Computed values

crystal & symmetry & system & functional & remark & result \\
\hline
In$_{3}$Ga$_{2}$AlSb$_{6}$ & Cm, #8 & - & DFT (PBEsol) & - & volume 32 Å³/atom \\
PbSnCS & P3m1, #156 & - & SCAN & doubtful: it includes the strain energy of another functional's geometry & ΔH$_{f}$ 0.5 eV per atom \\
HgSiO$_{3}$ & C2/m, #12 & on the lattice of HgGeO3 & DFT (PBEsol) & - & mean nearest-neighbour (NN) spacing 1.864 Å; mean bond length between the Si site and its 6 nearest neighbours 1.871 Å \\
In$_{6}$GaSbAs$_{6}$ & R3m, #160 & - & PET-OMat-S (machine-learned potential) & - & second-order elastic constant C$_{44}$ 22.69 GPa; Poisson's ratio (Voigt–Reuss–Hill average) 0.271; estimated Vickers hardness (empirical correlation) 3.914 GPa; longitudinal wave velocity of the polycrystalline aggregate 3.943 km s⁻¹; S-wave velocity of the polycrystalline material 2.210 km s⁻¹; θ$_{D}$^el 236.4 K \\